{"formula": "KRuSe₂", "sg": "R3m", "xc": "HSE", "remark": "doubtful: the run may have ended in a false, metastable or unconverged electronic or spin state; without LO-TO splitting", "highest-frequency Γ mode without LO–TO splitting [1/cm]": 256}